Simulation summary

Ir2Li3Pd [Cmmm], on the lattice of Ir2PdZn3 by r²SCAN+rVV10 => mean density of states in a window of roughly ±0.2 eV centred on EF 0.840 states/eV per atom
NNbTi [P4/nmm] by HISS => mean density of states in a window of roughly ±0.2 eV centred on EF 0.281 states/eV per atom